Computed values

C30H24Mo4N6Ni2O14 in P-1, No. 2 by r²SCAN+rVV10 => average volume of nitrogen atoms by Bader partitioning 12.3 Å^3, average volume of hydrogen atoms by Bader partitioning 5.8 Å^3, average volume of nickel atoms by Bader partitioning 8.6 Å^3, average volume of molybdenum atoms by Bader partitioning 10.8 Å^3, average volume of carbon atoms by Bader partitioning 10.5 Å^3, average volume of oxygen atoms by Bader partitioning 16.5 Å^3
BaSrMgNbO6 in F-43m by r²SCAN => plasma frequency 1.80 eV, RMS Fermi velocity 2.09 ×10⁵ m/s, product of electrical resistivity ρ and carrier mean free path λ 32.7 ×10⁻¹⁶ Ω m², transport spin polarisation -100 %
YMnCoP2 in I-4m2, No. 119 by r²SCAN => plasma frequency 3.85 eV, RMS Fermi velocity 4.73 ×10⁵ m/s, product of electrical resistivity ρ and carrier mean free path λ 15.9 ×10⁻¹⁶ Ω m², ω_p,min 3.30 eV, plasma frequency along the direction where it is highest 4.75 eV, product of bulk resistivity and mean free path (ρ_0λ) along the optimal axis 10.9 ×10⁻¹⁶ Ω m²
Pt2VAl in P4/mmm, No. 123 by r²SCAN => volume per atom 14 Å³ per atom
CaWF5 in C2/c by r²SCAN+U shifted to the HSE06 gap => energy at which direct absorption first reaches 1 per micrometre 4.68 eV, calculated E_onset − E_g 1.42 eV, energy at which direct absorption first reaches 10 per micrometre 6.58 eV, direct optical absorption coefficient α at λ = 589 nm 0.00 per μm, ideal solar cell efficiency η (thickness L = 0.5 μm, direct absorption) 0.0 %
Na3Ta2NbN6 in C2/m, No. 12 by r²SCAN => EFG tensor eigenvalue V_zz for Ta 6.17 ×10²¹ V/m², quadrupole asymmetry parameter for tantalum 0.00, absolute value of eQV_zz/h at the tantalum nucleus 473 MHz, highest Ta NQR frequency 101 MHz, EFG tensor eigenvalue V_zz for Nb 2.40 ×10²¹ V/m², quadrupole asymmetry parameter for niobium 0.01
Na2MgHfO4 in P2/m, No. 10 by r²SCAN => ⟨q_Bader⟩(Na) 0.86 e, ⟨q_Bader⟩(Mg) 1.75 e, ⟨q_Bader⟩(Hf) 2.62 e, ⟨q_Bader⟩(O) -1.52 e
Sc3PdGa2AlGe2 in Amm2, No. 38 by r²SCAN => real part of the dielectric constant at a wavelength of 633 nm 8.1, imaginary part of the relative permittivity at 633 nm 23
Sc2TaRh3 in Cmmm, No. 65 by r²SCAN => volume per atom 16 Å³ per atom
HfMoSi in Pnma by r²SCAN => G 113 GPa, Young's modulus E 286 GPa, ν 0.26, volumetric mass density 10.2 g cm⁻³, inverse volume compressibility 197 GPa, universal anisotropy 0.47
Ca7Ni4Si13 in P4/m, No. 83 by r²SCAN => plasma frequency 2.43 eV, RMS Fermi velocity 3.25 ×10⁵ m/s, product of electrical resistivity ρ and carrier mean free path λ 29.1 ×10⁻¹⁶ Ω m², ω_p,min 1.65 eV, plasma frequency along the direction where it is highest 3.51 eV, product of bulk resistivity and mean free path (ρ_0λ) along the optimal axis 14.8 ×10⁻¹⁶ Ω m²
Rb2VTeSe2 in C2/m by r²SCAN+rVV10 shifted to the HSE06 gap => calculated E_onset − E_g 0.25 eV, energy at which direct absorption first reaches 10 per micrometre 2.68 eV, direct optical absorption coefficient α at λ = 589 nm 0.25 per μm, ideal solar cell efficiency η (thickness L = 0.5 μm, direct absorption) 14.9 %
LiHf2N3 in Cmcm, No. 63 by r²SCAN => n-type DOS effective mass 0.40 m₀, electron effective density of states (Nc) at 300 K 6.3e+18 cm^-3, energy separation to the next conduction band 1.51 eV, effective hole mass 0.39 m₀, hole DOS effective mass 1.0 m₀, 300 K effective density of valence-band states N_V 2.5e+19 cm^-3
Au3Zn (R2) by r²SCAN => EFG tensor eigenvalue V_zz for Zn 1.83 ×10²¹ V/m², quadrupole asymmetry parameter for zinc 0.54, absolute value of eQV_zz/h at the zinc nucleus 5.39 MHz, highest Zn NQR frequency 1.54 MHz
NbPdGa in P63/mmc, No. 194 by r²SCAN => absolute value of eQV_zz/h at the palladium nucleus 29.5 MHz, highest Pd NQR frequency 8.86 MHz, EFG tensor eigenvalue V_zz for Ga 5.73 ×10²¹ V/m², quadrupole asymmetry parameter for gallium 0.00, absolute value of eQV_zz/h at the gallium nucleus 23.7 MHz, highest Ga NQR frequency 11.9 MHz
Ir3Ga7 in Im-3m, No. 229 by r²SCAN => unscreened intraband plasma energy 3.42 eV, lowest plasmon excitation energy 16.92 eV, solar absorptance of an opaque sample 46 %, daylight transmittance of a 10 nm film 50 %, average interband contribution to Im(ε) in the 800–2500 nm range 39